DFT results

Formula & Symmetry & Theory & Computed gap between filled and empty bands at the mesh's k-points, which can be wider than the band gap (0 if under 0.1 eV) [eV] \\
\hline
MgCoNbO4 & P4122, #91 & PBE+U & 0.12 \\
SrV12Mn16 & I-42m, #121 & PBE & 0.00 \\
V2CrO3F3 & P21, #4 & r2SCAN & 0.21 \\
Mn2Tl3V3O14 & P31m & PBE+U & 1.25 \\
Gd4Co7Ge6 & Im-3m, #229 & PBE+U & 0.00 \\
Li2CoHfF8 & I-4 & r2SCAN & 2.67 \\
Ba2CoO3 & C2/c, #15 & PBE+U & 2.28 \\
GdAg2Zn9 & P63/mmc, #194 & PBE+U & 0.00 \\
InCu2VF7 & Imma, #74 & PBE+U & 0.00 \\
Mn2Os2O7 & Fd-3m & r2SCAN & 0.00 \\
NaZnCoF6 & P42nm, #102 & r2SCAN & 1.17 \\
MgCuNiF6 & P-31c & r2SCAN & 0.00 \\